DFT results

[r2SCAN on HSE06 geometries] wurtzite aluminium nitride in P63mc, substitutional Sc impurity at the Al site neighboring a substitutional B impurity at the Al site, charge +1, spin 1/2, about Cs symmetry, nucleus: N with 1 B at 1.48 Å, 2 Al at 1.93 Å and 1 Sc at 2.12 Å, 3.25 Å from the atom with the most spin (remark: in a test radical the isotropic part was over 25% off the all-electron value): isotropic ¹⁴N hyperfine coupling a = 2.00 MHz, axial ¹⁴N hyperfine coupling b (A∥ = a + 2b) = 1.49 MHz
[DD-PBE0 on HSE06 geometries] h-boron nitride in P63/mmc, substitutional Be impurity at the B site neighboring a substitutional Be impurity at the B site, at the measured lattice, charge 0, spin 1, about C1 symmetry, nucleus: N with 1 B at 1.42 Å and 2 Be at 1.59 to 1.60 Å, with the most spin: isotropic ¹⁴N hyperfine coupling a = 10.1 MHz, axial ¹⁴N hyperfine coupling b (A∥ = a + 2b) = 17.7 MHz, quadrupole coupling eQVzz/h of ¹⁴N = 5.73 MHz, net spin on the atom (in its Voronoi cell) = 0.723 electrons
[HSE06 hybrid DFT] wurtzite gallium mononitride, Li in an interstitial position neighboring a substitutional Li impurity at the Ga site, charge 0, spin 1/2, about Cs symmetry, nucleus: N with 3 Ga at 1.94 to 1.97 Å and 1 Li at 1.96 Å, with the most spin: isotropic ¹⁴N hyperfine coupling a = 26.1 MHz, axial ¹⁴N hyperfine coupling b (A∥ = a + 2b) = 35.4 MHz, quadrupole coupling eQVzz/h of ¹⁴N = 4.16 MHz, field-gradient asymmetry η = 0.06, net spin on the atom (in its Voronoi cell) = 0.748 electrons, net s spin on the atom (in its PAW sphere) = 0.019 electrons